Computed values

crystal & space group & method & density ρ [g cm⁻³] & crystal binding energy relative to isolated atoms [eV/atom] & density of states at the Fermi energy [per eV per atom] \\
\hline
rhombohedral Zr$_3$Sn$_2$C$_2$ & R$\bar{3}$m, rhombohedral & r2SCAN & 7.17 & 6.27 & 0.27 \\